Simulation summary

## Co4Ge4V3Zr in Pm, no. 6
N12 results
average DOS within approximately ±0.4 eV of the Fermi level: 0.909 states/eV per atom